With PBEsol (partly with r2SCAN force constants) + T-matrix and Boltzmann transport, we obtain for the Sc$_{\mathrm{Si}}$ defect in 4H-SiC (4H, Si(k) site, q = -1, defect concentration 1×10²⁰ cm⁻³, free-carrier scattering neglected) (remark: the same calculation in r2SCAN missed its lab check on dopants that give free carriers; the defect's scattering is probably a little low; from a small supercell, whose images affect the defect strongly) a mean phonon scattering rate at 2 THz due solely to defect-induced IFC changes of 0.30 ns⁻¹, a mean phonon scattering rate at 3 THz due solely to defect-induced IFC changes of 1.7 ns⁻¹, a mean phonon scattering rate at 4 THz due solely to defect-induced IFC changes of 7.4 ns⁻¹, a mean phonon scattering rate at 6 THz due solely to defect-induced IFC changes of 170 ns⁻¹, a mean phonon scattering rate at 8 THz due solely to defect-induced IFC changes of 100 ns⁻¹ and a mean phonon scattering rate at 12 THz due solely to defect-induced IFC changes of 40 ns⁻¹.
With B2GP-PLYP-D3(BJ)//ωB97X-D3(BJ), we obtain for the gas-phase dissociative ionization e⁻ + GaPhCl2 → GaPhCl⁺ + Cl + 2 e⁻ (remark: not checked against measurements) a 0 K thermochemical limit for the reaction of 11.14 eV.
Calculations on the reaction Ir(CH2CHCH2)3* + O* → Ir(CH2CHCH2)2* + CH2CH(CH2)O* on Ir(211) with optB88-vdW//rev-vdW-DF2 (remark: this method puts whole depositions too far uphill) yield a reaction energy with each species adsorbed separately of -0.05 eV.
Calculations on the Al$_{\mathrm{Si}}$ defect in low quartz (SiO$_{2}$) with r2SCAN with HSE06 band edges + a polaron self-interaction correction (remark: the host's gap may be too narrow; this method missed its lab check) yield an acceptor level (0/−1) above E$_{v}$ of 2.55 eV and an acceptor level (0/−1) below E$_{c}$ of 5.25 eV.
Calculations on the Os$_{\mathrm{i}}$ defect in Si (charge 0, spin 1, about Td symmetry, nucleus: Si with 4 Si at 2.35 to 2.36 Å, 5.95 Å from the atom with the most spin, mean of 12 alike) with DFT-HSE06 (remark: the isotropic part lacks core polarization) yield an eigenvalue of A(²⁹Si) closest to zero of -3.31 MHz, a ²⁹Si A-tensor principal component of second-largest magnitude of -3.35 MHz and a ²⁹Si principal hyperfine coupling constant of largest magnitude of -4.38 MHz.
With r2SCAN+rVV10, we obtain for a RuAl(110)/Pca2_1-ZrO$_{2}$(001)/RuAl(110) heterostructure under short-circuit boundary conditions (8 cation planes thick, CsCl-type RuAl strained to fit the film, abrupt single-domain model, polarization counted from cubic fluorite, at the interface that the polarization points away from) (remark: not checked against measurements) an areal density of Zr(film)–Ru(electrode) contacts of 12.5 per nm², a min. contact length (film Zr to electrode Ru) of 2.74 Å, an average Zr–Ru contact length (Zr in the film, Ru in the electrode) of 3.32 Å, an areal density of Zr(film)–Al(electrode) contacts of 6.3 per nm², a min. contact length (film Zr to electrode Al) of 2.97 Å and an average Zr–Al contact length (Zr in the film, Al in the electrode) of 3.08 Å.
With PBEsol + Boltzmann transport with a constant mean free path, we obtain for CaIr$_{3}$Si$_{7}$ (space group R$\bar{3}$c) (DFT-r2SCAN optimised crystal structure) (remark: the same calculation in r2SCAN missed its lab check) an apparent Hall density at T = 295 K based on the magnitude of the average R$_{H}$ of 1.48 ×10²² cm⁻³ and a carrier Hall mobility normalised to a mean free path of 1 nm at 295 K of 1.36 cm² V⁻¹ s⁻¹.
Calculations on wurtzite GaN with Sc on 41.7% of the cation sites (stress-free, one quasi-random Ga28Sc20N48 cell, uniform polarization reversal through the layered hexagonal structure) with DFT (LDA) yield a ferroelectric polarization P$_{s}$ along c, half of the total reversal 2P_s of 112.9 μC/cm².
Calculations on Si-Si oxidation in the Si(OH)$_{3}$-SiH$_{3}$ silicon cluster model by Br$_{2}$(aq) (one-step oxidation, [etchant] = 1 M, 3 extra explicit H2O) with LC-ωPBE-D3(BJ)/SMD//B3LYP-D4 (remark: this method missed its lab check) yield a Gibbs free energy barrier at 25 °C (largest rise from the reactants or any preceding minimum) of 94.7 kJ mol⁻¹ and a log10 of the Eyring rate constant per bond (s⁻¹) at 25 °C and 1 M etchant of -3.8.
Calculations on the K–Os pair (neutral atoms, isolated) (zero of energy at infinitely separated atoms, lowest electronic state obtained) with scalar-relativistic LDA (remark: not checked against measurements) yield a V(r = 0.3 Å) of 8265.7 eV, a V(r = 0.35 Å) of 5529.0 eV, a V(r = 0.4 Å) of 3807.2 eV, a V(r = 0.45 Å) of 2674.1 eV, a V(r = 0.5 Å) of 1923.4 eV and a V(r = 0.6 Å) of 1064.4 eV.
With DFT-HSE06, we obtain for interstitial Ni in zinc-blende GaP (space group F-43m) (remark: a lower state may be missing; this method missed its lab check on levels) a zero-phonon line (ZPL) for electron capture at q = +1 of 1.53 eV, a lattice relaxation energy for electron capture by the +1 charge state of 0.20 eV, a mean phonon energy E$_{ph}$ for capture of an electron by the +1 charge state of 28 meV, a lower bound on the HR factor for electron capture at charge +1 of 7.1, a classical electron capture barrier ΔE$_{b}$ (initial charge +1) of 2.18 eV and an emission maximum assuming radiative electron capture by a center of charge +1 of 1.33 eV.
Calculations on gaseous CF3CH2CF3 (name: 1,1,1,3,3,3-hexafluoropropane) with ωB97M-V without VV10//ωB97X-D3(BJ) yield an electric dipole moment of 1.95 D and an electronic contribution to the mean static polarizability of 6.52 Å^3.
With r2SCAN+rVV10, we obtain for a single B adatom on bare TiN(100) a nearest N neighbor distance at the minimum-energy binding site of 1.39 Å, an adatom z coordinate at its ground-state site, with the clean surface's topmost atom at z = 0 of 1.21 Å, a net atomic charge from Bader analysis at the most stable site of 0.31 e and an abs(μ$_{spin}$) on the adatom (Hirshfeld, lowest site) of 0.00 μ_B.
Calculations on the reactant complex of the gas-phase reaction Ru(C6H6) + Si(OH)3(Si(OH)3) → Ru(Si(OH)3)2(C6H6) (triplet; second reactant: a molecular model of an oxygen vacancy, which is an Si-Si bond; surface modeled: silica) with ωB97X-D3(BJ) yield a length of the extra ruthenium-oxygen bond connecting the two reaction partners of 2.27 Å, a Mayer bond order of the additional Ru–O bond between the two reactants of 0.24, a Hirshfeld fragment charge (first reactant) of 0.07 e and a fragment spin population of reactant 1 of 1.70.
With DFT-PBEsol, we obtain for randomly placed O atoms on N sites in HfN (space group Fm-3m) (5.8 per 100 lattice sites, or 12% of the N sites) a ρ$_{calc}$ of 14.1 g cm⁻³ and a ΔV/V$_{0}$ vs. the defect-free crystal with equal site count (uncertainty ≥ 0.5 percentage points) of 0.1 %.
Calculations on substitutional F at the O site in amorphous In$_{2}$O$_{3}$ (O site with In nearest neighbors at 2.06, 2.13, 2.21 and 2.44 Å before doping, E$_{C}$ − E$_{F}$ = 0, energies referred to ½F$_{2}$ and ½O$_{2}$) with DFT-r2SCAN (remark: a learned potential made the glass; not checked against measurements; one site in one model; in a larger cell the conduction band may take its electrons; the ion has left its site, so it's more like an interstitial near a neutral vacancy; includes a lasting rearrangement of the glass) yield a charged-state formation energy (q = -1) of 1.71 eV.
Calculations on randomly distributed C interstitials in Ru (space group P6$_{3}$/mmc) (N$_{defects}$/N$_{sites}$ = 12.0/100) with r2SCAN on PBEsol geometries yield a g(E$_{F}$), electronic density of states per atom at the Fermi level of 0.85 states/(eV atom).
With B2GP-PLYP-D3(BJ)//ωB97X-D3(BJ), we obtain for gaseous Sb(vinyl)3 (name: trivinylantimony) (remark: not checked against measurements) a vertical ionization potential of 8.42 eV and an adiabatic ionisation potential (AIP) for forming the rearranged cation of 6.65 eV.
Calculations on a neutral Ge atom on Si's site in clean Si(001)-2×1, calculated in a cell of four dimers (1.18 nm² cell) with rev-vdW-DF2//r2SCAN+rVV10 (remark: r2SCAN+rVV10 missed its lab check) yield a segregation energy from the ninth atomic layer to the top atomic layer (negative if favourable) of -0.42 eV, a segregation energy from the ninth atomic layer to the second atomic layer (negative if favourable) of -0.05 eV, a segregation energy from the ninth atomic layer to the third atomic layer (between the dimer rows) (negative if favourable) of -0.05 eV, a segregation energy from the ninth atomic layer to the third atomic layer (under a dimer row) (negative if favourable) of 0.02 eV, a segregation energy from the ninth atomic layer to the fourth atomic layer (between the dimer rows) (negative if favourable) of -0.04 eV and a segregation energy from the ninth atomic layer to the fourth atomic layer (under a dimer row) (negative if favourable) of 0.02 eV.
Calculations on gas-phase dissociative attachment (e + Ti(NH$_{2}$) → NH$_{2}$ + Ti⁻) with CCSD(T)//ωB97X-D3(BJ) (remark: not checked against measurements) yield a 0 K thermochemical limit for the reaction of 3.35 eV.
With ωB97M-V//ωB97X-D3(BJ), we obtain for gaseous CF2ClBr (name: bromochlorodifluoromethane) a Br 4p contribution to the orbital from which the electron is removed in vertical ionisation of 80 %, a Cl 3p contribution to the orbital from which the electron is removed in vertical ionisation of 19 % and a root-mean-square orbital radius r$_{rms}$ of the electron removed by vertical ionization of 1.7 Å.
Calculations on the N-for-O substitution in amorphous In-Zn oxide with 1 In to every 5 Zn (where the host O had one 1.94 Å bond to Zn and two bonds to In of 2.09 and 2.25 Å) with HSE06 (relaxed in HSE06) (remark: a learned potential made the glass; not checked against measurements, and a related check on crystals missed; the RPA puts such levels lower in energy; one site in one model; may include the glass's own relaxation) yield a transition level (+1/−1) below E$_{c}$ of 0.32 eV.
With RPBE//r2SCAN+rVV10, we obtain for the etch step *Al + *OH + HBr(g) → *Al-Br + H2O(g) (HBr turning OH into H2O) on AlN(10-10), with one OH on each top Al and one H on each top N (0.93 nm² cell) (remark: not checked against measurements; a barrierless path may exist; a higher saddle may lie on the way; the saddle covers only a later part of the step; the saddle covers only part of the step; the surface is metastable, as it has a lower form) an activation energy of the reverse reaction starting from the adsorbed products of 0.77 eV.
Calculations on the clean Al(111) surface after uptake of 10.9 O atoms/nm² (0.83 nm² surface cell) with rev-vdW-DF2//r2SCAN+rVV10 (remark: r2SCAN+rVV10 missed its lab check on level shifts) yield an electron work function of 4.65 eV and a shift in work function (ΔΦ) caused by the surface modification of 0.41 eV.